hydroxylated hexagonal La2O3(0001) (10.0 OH nm⁻²), reaction O-H* + SiH3(NiPr2) → O-SiH3* + HNiPr2 (first ligand exchange), lateral cell area of 1.20 nm²; ωB97M-V//r²SCAN+rVV10 (remark: r2SCAN+rVV10 missed its lab check on barriers; a higher saddle may lie on the way); activation energy from the adsorbed state 0.29 eV; saddle-point energy relative to the separated reactants -0.48 eV; reverse reaction barrier relative to the adsorbed product state 1.08 eV; overall energy barrier including desorption (largest rise from any state to a later one) 0.43 eV
reaction Al(CH3CH(CH2)CH3)(iPr-amd)* → Al(iPr-amd)* + CH3CH(CH2)CH3* on Al-terminated NiAl(100), iPr-amd: N,N'-diisopropylacetamidinate; rev-vdW-DF2 (remark: this method missed its lab check); Ea from the adsorbed reactant 1.44 eV
gaseous ZrCl3F; ωB97X-D3(BJ); net dipole moment 0.04 D
Si0.5Ge0.5(100)(2×1) with two Cl per dimer (one on each atom), etch step (*Si)GeCl3 + *Si-Cl → *Si-*Si + GeCl4(g), where the two that stay were already bonded before the step (GeCl4 leaving, with a neighbour's Cl; once the site has reacted with 2 HCl), initial coordination shell of the reacting Ge: 3 Cl at 2.15, 2.15 and 2.15 Å plus 1 Si at 2.43 Å, scissile bond 2.43 Å, supercell area 1.22 nm²; transition-state theory on HSE06-D3(BJ)//r²SCAN+rVV10 with a ωB97M-V cluster correction (remark: r2SCAN+rVV10 missed its lab check on barriers; includes the strain of a crowded layer; one random arrangement of the alloy); lg(k/s⁻¹) for surmounting the energy barrier at 25 °C -22.3; lg(k/s⁻¹) for surmounting the energy barrier at 250 °C -6.7; lg(k/s⁻¹) for surmounting the energy barrier at 600 °C 1.7
oxygen interstitial close to the amorphous HfO2/amorphous InGaZnO4 interface, 1.6 Å into the amorphous InGaZnO4 from interface 1, bonded to 1 In + 1 O + 1 Zn at charge 0, bonded to 1 Hf + 1 In + 1 Zn at charge -2, Fermi level at the VBM of amorphous InGaZnO4, against O2 molecules; hybrid DFT (HSE06) (remark: one site in one model; includes a wider rearrangement of the stack; not converged with the cell's size; not checked against measurements); formation energy of the -2 charge state 4.47 eV
cubic gallium monoarsenide, defect pair of Ga-site Cu and As-site N, C3v-symmetric defect, net charge -2; HSE06 at r²SCAN's lattice; average N–Ga bond length (3 bonds of the defect N, 64-site supercell, single k-point) 1.983 Å
the reaction Al(CH3CH(CH2)CH3)3* → Al(CH3CH(CH2)CH3)2* + CH3CH(CH2)CH3* on Al-terminated θ-CuAl2(001) precovered with 1.1 iPr-amd per nm², 1.83 nm² cell, iPr-amd: N,N'-diisopropylacetamidinate; rev-vdW-DF2 (remark: this method missed its lab check on clean surfaces' barriers; the layer rearranges into a higher form than its reference, and a lower one may exist; the barrier may be far too high, as the top wasn't joined to the reactant; any barrier to entering the layer is left out; no saddle, as the path falls straight to the products); E_max of the proposed path vs. gas-phase reactant -0.31 eV
a-SiO2 with 4.1 F/nm², etch step (*O)SiF3 + CF3(g) → *OCF3 + SiF3(g) (CF3• breaking the last Si-O back bond, from the O side; once the site has reacted with 1 HF), Si site with initial d(Si–F) = 1.56, 1.56, 1.57 Å and d(Si–O) = 1.60 Å, 1.45 nm² supercell; transition-state theory on HSE06-D3(BJ)//r²SCAN+rVV10 (remark: this method missed its lab check on barriers; one patch of a glass that a learned potential made; one site of one small amorphous model; semilocal DFT tends to lower or remove radicals' barriers; the surface is metastable, as it has a lower form); base-10 logarithm of the forward rate per unoccupied site in s⁻¹, from the gas at 1 Torr, 25 °C -39.4; base-10 logarithm of the forward rate per unoccupied site in s⁻¹, from the gas at 1 Torr, 250 °C -21.8; base-10 logarithm of the forward rate per unoccupied site in s⁻¹, from the gas at 1 Torr, 600 °C -12.3
Si(OH)3-Si(SiH3)(GeH3)2/OH⁻ etch reaction (SiGe cluster model, Si-Si bond breaking, aqueous), 3 extra explicit H2O, [etchant] = 1 M, associative pathway; r²SCAN-D4/SMD//B3LYP-D4 (remark: this method missed its lab check); Gibbs free energy barrier at 25 °C (largest rise from the reactants or any preceding minimum) 57.2 kJ/mol; log10 of the reaction rate per bond in 1/s from the Eyring equation at 25 °C with 1 M etchant 2.8
Ga-Zn-O in the amorphous phase (Ga:Zn at. ratio 1:1), O atom (bonded to 1 Ga and 2 Zn; 2.74 Å from the defect) at an O vacancy holding one H (charge +1; as H on metal; the missing O was bonded to 2 Ga and 1 Zn; nearest metals Ga at 1.6 Å, Ga at 2.0 Å, Zn at 2.5 Å, Zn at 3.1 Å and Zn at 3.3 Å); DFT (r2SCAN) (remark: not checked against measurements; a learned potential made the glass; without the cell's charged background, about 0.2 eV higher per unit of positive charge; with the core hole its sign may differ); initial-state O 1s core-level shift (CLS) from the mean O binding energy in the defect-free film -0.18 eV; initial-state oxygen 1s core-electron binding energy minus that of the same atom without the defect 0.38 eV
amorphous InGaZnO4 of low density (5.24 g/cm³), O atom (neighbours Ga at 1.81 Å (which has 4 O), Ga at 1.84 Å (4 O), Zn at 2.01 Å (4 O)), defect-free, quenched sample 8, 1 eV broadening, energy scale calibrated to ZnO's measured peak; LAK with a full core hole on r²SCAN geometries (remark: such values missed their lab check; a learned potential made the glass); O K-edge XANES onset energy at σ = 0.25 Mb 532.68 eV; center of gravity of the O K-edge absorption from 528 to 548 eV 538.75 eV; X-ray absorption peak energy Ep (O K edge, 1st of 2 peaks) 535.2 eV; energy of the 2nd of 2 maxima in the oxygen K-edge X-ray absorption spectrum 546.4 eV
indium interstitial close to the amorphous Al2O3/amorphous InGaZn4O7 interface, 4.6 Å into the amorphous Al2O3 from interface 1, bonded to 5 O at charge +3, bonded to 1 Al + 3 O at charge +1, Fermi level at the VBM of amorphous InGaZn4O7, against tetragonal In; DFT (r2SCAN) (remark: one site in one model; includes a wider rearrangement of the stack; not converged with the cell's size; not checked against measurements); formation energy of the +3 charge state -4.07 eV
free-standing ZrO2 slab (parent phase: monoclinic P21/c, orientation: (111), cation layers: 6), bare, doped with 2 N for O and 1 O vacancy per 49 Å² cell, dopants in the outermost cation layer; r²SCAN+rVV10 (remark: not checked against measurements); mean bond-vector displacement upon doping in cation plane 1 from the face nearest the dopants 0.41 Å; mean bond-vector displacement upon doping in cation plane 2 from the face nearest the dopants 0.11 Å; mean bond-vector displacement upon doping in cation plane 3 from the face nearest the dopants 0.03 Å; mean bond-vector displacement upon doping in cation plane 4 from the face nearest the dopants 0.01 Å; mean bond-vector displacement upon doping in cation plane 5 from the face nearest the dopants 0.01 Å; mean bond-vector displacement upon doping in cation plane 6 from the face nearest the dopants 0.00 Å
amorphous InGaZnO_x (In/Ga/Zn molar ratio 3/2/1), In atom (with a share of the trapped electrons; neighbours O at 2.11, 2.11, 2.21, 2.45 and 2.50 Å; nearest metal Ga at 3.05 Å; 3.49 Å from the defect) at interstitial H (charge -1; as a hydroxyl; nearest metals Ga at 2.5 Å, In at 2.7 Å, In at 2.9 Å, In at 2.9 Å and In at 3.0 Å); DFT (r2SCAN) (remark: a learned potential made the glass; it may ionize in a larger cell; metals trap two of the electrons, and in HSE06 such forms are almost never as stable as charge +1; includes a lasting rearrangement of the glass); increase in s-electron count within the atomic sphere relative to the same atom without the defect 0.08
unmodified platinum (111), ordered monolayer of the carboxylic acid C12H25NO2 (R-COOH → RCOO* + ½ H2, R = 11-aminoundecyl), packing density 4.28 molecules/nm², 2 per supercell; rev-vdW-DF2; number of tail bonds in the gauche conformation 0 per cell; mean count of surface attachment bonds 2 per molecule; mean molecule–substrate oxygen–platinum bond distance 2.12 Å
the reaction SiH3CH3* → CH3* + SiH3* on Co/Si-terminated CoSi(100) precovered with 3.4 CH2CHCH2 per nm², 1.17 nm² cell; RPBE//rev-vdW-DF2 (remark: the layer rearranges into a higher form than its reference, and a lower one may exist; the reactant is unbound in this method, so this means little); Ea from the adsorbed reactant 1.46 eV
tetragonal (P42/nmc) ZrO2:La,H with La at a cation-site fraction of 3.12% and H at an anion-site fraction of 1.56%, no applied stress, one SQS realization with cell contents Zr31LaO63H; DFT-PBEsol (remark: the same calculation in r2SCAN+rVV10 missed its lab check; functionals disagree widely); one third of the trace of the static dielectric tensor at fixed strain 58.3; minimum principal value of the static relative permittivity tensor at fixed strain 20.1; intermediate principal static κ at fixed strain 71.1; largest eigenvalue of the static dielectric tensor at fixed strain 83.7
hydroxyl-covered (0001) face of alpha-Al2O3 bearing 15.3 bridged OH groups per square nanometre, O atom (in a molecule with no bond to the surface; bonded to C; accepting 2 H bonds from O) of intact adsorbed EtCOOH, coverage = 0.73/nm2; r²SCAN ΔSCF on r²SCAN+rVV10 geometries; BE(O 1s) relative to E_vac of the surface prior to adsorption (single-line experimental calibration) 536.56 eV; O 1s relative binding energy (substrate line set to zero) 2.32 eV; ΔBE_initial(O 1s) vs. substrate peak 1.63 eV; core-hole screening contribution to the O 1s BE shift relative to the substrate signal 0.69 eV
HfO2/SiO2 on (001) Si0.75Ge0.25 coherently strained to silicon, added S atom (bonded to 2 Si at 2.11 Å with an angle of 101°; 0.6 Å into the amorphous SiO2 from the Si0.75Ge0.25/SiO2 interface at the channel's lower face) at a Si dangling bond (backed by two Ge and one Si) with added S (charge -1; 0.2 Å into the Si0.75Ge0.25 from the Si0.75Ge0.25/SiO2 interface at the channel's lower face) in a stack; hybrid DFT (HSE06) (remark: one small model of the interface; the alloy is an ordered stand-in); q_IAO(S) in the ground state -0.41 e
diamond (carbon), defect pair of substitutional As and substitutional N, charge +1, spin 1/2, about Cs symmetry, nucleus: C with 4 C at 1.53 to 1.54 Å, 3.71 Å from the atom with the most spin, mean of 2 alike; PBEsol on HSE06 geometries; A_iso(¹³C) 14.2 MHz; axial component b of the carbon-13 hyperfine tensor (A∥ = a + 2b) 1.28 MHz; spin-up minus spin-down electron count in the atom's Voronoi cell 0.011 electrons
rearranged form of fluorinated β-Ga2O3(010), with terminal F and bridging F, recoil ejection of O from the surface, individual trajectory of oxygen recoiling perpendicularly outward from 1.75 Å below the slab's highest atom, initial kinetic energy 9.664 eV, 3 O–Ga bonds to the surface, 0 K, 1.37 nm² cell; r²SCAN molecular dynamics; E⊥(O) at t = 5.08 fs 8.65 eV; E⊥(O) at t = 10.68 fs 6.29 eV; E⊥(O) at t = 16.34 fs 3.78 eV; E⊥(O) at t = 25.75 fs 1.91 eV; E⊥(O) at t = 38.05 fs 1.08 eV; E⊥(O) at t = 53.85 fs 0.64 eV
otherwise H-terminated Ge(001)-(2×1), reaction BCl2* + H* → BCl* + HCl(g) (elimination from an adsorbed fragment; the group's Cl leaves with the other site's H, and its B atom bonds to that site) at the two atoms of one dimer (Ge-BCl2 and Ge-H), lateral cell area of 2.56 nm²; r²SCAN+rVV10 (remark: not checked against measurements; other bonds change too); reaction energy including product desorption 2.33 eV; ΔE_rxn (adsorbed products, before desorption) 2.09 eV; E_des (product) 0.24 eV
gaseous NbCl5(C2H4), name: pentachloro(ethylene)niobium; binary-encounter-Bethe (BEB) theory on Hartree-Fock orbitals with an ωB97M-V threshold (remark: not checked against measurements); peak electron-impact total ionization cross section (TICS) 23.3 Å²; electron energy at the ionization cross section maximum 74 eV
amorphous Ga-Zn oxide (Ga:Zn = 1:2), O atom (neighbours Zn at 1.91 Å (which has 4 O), Zn at 1.92 Å (4 O), Zn at 1.99 Å (4 O), Zn at 2.05 Å (4 O); 3.51 Å from the defect) at an O vacancy holding one H (charge +1; as H on metal; the missing O was bonded to 1 Ga and 3 Zn; nearest metals Ga at 1.8 Å, Zn at 2.0 Å, Zn at 2.3 Å, Zn at 3.1 Å and Ga at 3.4 Å); LAK on r²SCAN geometries (remark: such values missed their lab check; a learned potential made the glass; includes a lasting rearrangement of the glass); C_Q (e²qQ/h) of ¹⁷O 1.86 MHz; quadrupolar asymmetry parameter ηQ 0.70
Mn at the symmetric (11-24)[1-100] tilt GB in Ru (hcp), solute in place of Ru, solute density per area 1.55 nm⁻²; r²SCAN + Landauer transport (remark: this method missed its lab check on pure metals' clean boundaries; what a magnetic solute adds depends strongly on the functional; may not be converged); additional specific resistance due to the solute -0.036 fΩ m²; RA 0.707 fΩ m²; average reflection probability R 55.5 %; Landauer conductance per unit area 0.7851 ×10¹⁵ S/m²
N diffusion along the coincidence interface of Cu(111) with O-terminated α-quartz SiO2(0001), matched at 4:1 surface cells, rotated by 0°, SiO2 strained by 2.8% and 2.8%; DFT (r2SCAN) (remark: this method missed its lab check; an idealized interface; some host atoms leave their sites in the lowest form); interstitial nitrogen energy relative to the most stable nitrogen state there 0.16 eV
fluorine transfer to the surface (SiF4* → SiF3* + F*) on Si-terminated Mo3Si(110) with an initial Si adatom density of 14.8 nm⁻², lateral cell area: 1.35 nm²; harmonic transition-state theory on RPBE//rev-vdW-DF2 (remark: the surface itself rearranges; the layer rearranges into a higher form than its reference, and a lower one may exist; an adsorbed state may be short-lived; the layer has a lower arrangement that the search missed); log10 of the reverse rate constant in s⁻¹ at 300 °C, per site at unit coverages -3.8
amorphous InGaZnO_x (In/Ga/Zn molar ratio 1/1/2), O atom (neighbours Ga at 1.84 Å (which has 4 O), Zn at 1.95 Å (4 O), In at 2.04 Å (5 O); 2.58 Å from the defect) at interstitial H (charge -1; as H on metal; nearest metals Zn at 1.7 Å, Ga at 1.7 Å, Zn at 2.6 Å, Ga at 3.2 Å and In at 3.3 Å); HSE06 on r²SCAN geometries (remark: such values missed their lab check; a learned potential made the glass; usually not the lowest form at this charge; includes a lasting rearrangement of the glass); C_Q (e²qQ/h) of ¹⁷O 4.43 MHz; quadrupolar asymmetry parameter ηQ 0.51
Y3Al5O12 garnet, interstitial Fe; DFT (r2SCAN) (remark: a lower state may be missing); local magnetic moment on the Fe atom in charge state +2, within its PAW sphere 3.47 μ_B; local magnetic moment on the Fe atom in charge state +1, within its PAW sphere 2.73 μ_B; local magnetic moment on the Fe atom in charge state -1, within its PAW sphere 1.22 μ_B
HfO2 (polar orthorhombic Pca2₁) doped with Gd on 12.5% of the cation sublattice and charge-balanced by vacancies on 3.12% of O sites, ε = 0% (biaxial), (001) film, Hf28Gd4O62 SQS supercell, uniform P reversal along the tetragonal-mediated path; DFT-PBEsol (remark: not checked against measurements); ΔEsw (switching barrier) 41.7 meV per formula unit; energy of the switched state relative to the initial state, with the dopant sites unchanged 37.9 meV per formula unit; spontaneous polarisation along c, taken as half the switched charge 37.4 μC/cm2
4-atom Al cluster on TiN(111) terminated by a complete F layer at the positions of the next N layer, lowest-energy structure found, unreacted with the surface; DFT-PBEsol (remark: the same calculation in r2SCAN+rVV10 missed its lab check; rests on an intact structure that is metastable against reacting with the surface; an idealized termination); per-atom energy with the bulk metal as zero 1.99 eV; Eb/n relative to isolated gas-phase atoms (positive = bound) 1.82 eV; energy required to break up into separate 2- and 2-atom clusters on the surface 2.42 eV
thermal Ir ALD on Ir(211) with [Ir(hfac)(CO)2] as precursor and B2H6 as co-reactant, doses: 10 Pa for 2 s then 100 Pa for 10 s, with 5 s purges, hfac: hexafluoroacetylacetonate; a mean-field microkinetic model on RPBE//rev-vdW-DF2 (worse than guessing on published processes) (remark: this model missed its lab check; every site acts as a step edge in the model; the precursor already loosens a ligand as it lands; the model has no sink for the precursor's carbon, so any that stays limits growth; saturation is unsure, as dense layers rebuild the surface; no growth of Ir, with solid B favoured; that may be false, as this functional puts deposition too far uphill); net growth per cycle (GPC) of Ir at 100 °C 0.00 atoms/nm²; net growth per cycle (GPC) of Ir at 200 °C 0.00 atoms/nm²; net growth per cycle (GPC) of Ir at 300 °C 0.00 atoms/nm²; net growth per cycle (GPC) of Ir at 400 °C 0.00 atoms/nm²